DFT results

a weberite-type Ag2NiCrF7(110) slab was studied in r2SCAN+U (remark: may be polar), where its surface energy equals 0.70 J/m².
Within r²SCAN, a LiCN(101) slab [Cmcm] is found to have a surface energy of 0.53 J/m².
The (100) surface of Ni3InN [Pm-3m] (no spin) was studied in r²SCAN, where its surface energy equals 1.29 J/m².
a NaCaBiO4(112) slab [Imma] was studied in r²SCAN (remark: may be polar), where its surface energy equals 1.00 J/m².